First-principles data

formula	symmetry	theory	formation energy per atom [eV per atom]
Al6NP4As	P3m1	MACE-MPA-0 (machine-learned potential)	-0.6